1. scandium iodide, yttrium-for-scandium substitution (Y_Sc) in a sheet, 1/8 substitution: DFT-LDA calculated largest Eg near the Fermi energy 2.191 eV, calculated energy of the lowest unoccupied state relative to the highest occupied state 2.191 eV